With PBEsol, we obtain for monoclinic ZrTi₂VC₄ (#12) ((001)-plane biaxial strain: -3.6%) an E_strained − E_unstrained of 53.19 meV per atom and a direction-averaged in-plane stress σ_ip (positive for tension) of -23.96 GPa.

Calculations on Ga2B2As3Sb (P3m1) with PBEsol+D3(BJ) yield a density of electronic states g(E) within roughly 0.2 eV on either side of the Fermi level of 0.189 states/eV per atom.

With PBEsol+DMFT, we obtain for Ti6Si2BC (C2/m) a largest lasting magnetic moment of any d shell in the paramagnetic regime of 0.124 Bohr magnetons, a largest unscreened (instantaneous) d-shell local moment of 1.601 Bohr magnetons and a quasiparticle mass enhancement of 1.145.

Calculations on Li2BeSnSe4 (I-4) (at 1 GPa) with DD-r2SCANH yield a calculated smallest valence-to-conduction band gap at the same k-point of 3.319 eV.

With rVV10, we obtain for triclinic C₄₂H₂₄N₁₆S₂ (#2) (remark: without LO-TO splitting) a maximum zone-center phonon frequency (no LO-TO splitting) of 3181 cm-1.

Calculations on In4SeS (Amm2) (+1% biaxial strain in the (001) plane) with r²SCAN yield an atomic volume of 26.2 Å3/atom.

Calculations on rhombohedral NaClF₆ (#148) with PBEsol yield an atomic volume of 13.0 Å3/atom.

With r²SCAN, we obtain for MnFe3B4 (Pmm2) (remark: doubtful; without LO-TO splitting) a maximum zone-center phonon frequency (no LO-TO splitting) of 806 cm-1.

Calculations on MoAs2 (Cmc21) (+2% biaxial strain in the (001) plane, other dimensions held) with r2SCAN-L yield a density of electronic states g(E) within roughly 0.2 eV on either side of the Fermi level of 0.219 states/eV per atom, an E_strained − E_unstrained of 14.02 meV per atom and a direction-averaged in-plane stress σ_ip (positive for tension) of 6.202 GPa.

With rVV10, we obtain for rhombohedral HfWS₃Se (#160) a formation energy of -1.03 eV per atom.

Calculations on Cd4MgPbSe4Te2 (Pmm2) (at 3 GPa) with r²SCAN yield an atomic volume of 30.3 Å3/atom.

Calculations on monoclinic Ta₃SBr₇ (#8) (-3% strain applied along the [010] axis) with OFR2 yield a calculated E_g of 0.82 eV.

With r²SCAN, we obtain for monoclinic Nb₄Mo₈IrRh₃ (#8) ((001)-plane biaxial strain: -1.5%) an a of 9.902 Å, a b of 9.871 Å, a length of lattice vector c of 7.061 Å, a calculated density of 10.97 g/cm3, an average nearest-neighbour interatomic distance of 2.550 Å and a shortest Mo–neighbor distance in the first coordination shell of 2.458 Å.

Calculations on triclinic Co₂PdPtNi₅ (#2) (P1̄ atomic arrangement with 0% mixed pairs) with HSEsol yield a net magnetic moment μ of 1.01 μ_B/atom.

Calculations on triclinic C₆H₆N₄O₂ (#2) (ε_biax = +2% in the (100) plane, all other strains zero) with HSE06+D3(BJ) yield a calculated E_g of 3.90 eV.

With MACE-MPA-0 (machine-learned potential), we obtain for orthorhombic MgSnZn₂O₄ (#25) a bulk elastic modulus of 70 GPa.

Calculations on trigonal KScSe₂ (#156) with r²SCAN yield an atomic volume of 28.7 Å3/atom.

With HSE06, we obtain for rhombohedral Ga₄BP₅ (#160) a formation energy of -0.34 eV per atom.

Calculations on Ti3AlN (Pm-3m) (+3% biaxial strain in the (111) plane, other dimensions held) with PBEsol yield an E_strained − E_unstrained of 26.94 meV per atom and a direction-averaged in-plane stress σ_ip (positive for tension) of 9.955 GPa.

Calculations on trigonal BaVAsO₆ (#162) with HSE06 yield an atomic volume of 13.5 Å3/atom.

Calculations on SnZn5Te6 (P3m1) with SevenNet-l3i5 (machine-learned potential) yield a min. optical phonon freq. at Γ (imag. as negative) of 10.14 cm-1.

With GW (G0W0@PBEsol), we obtain for trigonal SnZnSSe (#156) ((0001)-plane biaxial strain: +1%) a calculated E_g of 1.46 eV.

With PBEsol, we obtain for monoclinic C₄H₇I₂NTe₂ (#9) (+2.4% strain applied along the [001] axis) a directional harmonic mean hole mass ⟨1/m_h*⟩⁻¹ of 3.171 m_0.

Calculations on tetragonal Ba₂ZrNbO₆ (#123) with N12 yield a density of electronic states g(E) within roughly 0.2 eV on either side of the Fermi level of 0.262 states/eV per atom.